First-principles data

At the HISS level, near-interfacial H_i defect in an a-La2O3/a-HfO2 stack (distance to interface 1 = 3.8 Å, in a-HfO2, CN(O) = 1 at q = +1, CN(Hf) = 2 and CN(La) = 2 at q = -1) (remark: one site in one model; its depth differs with its charge; the same calculation in HSE06 missed its lab check) shows a Hubbard U of the defect level, U_eff, with q = 0 as the middle charge state of -4.17 eV.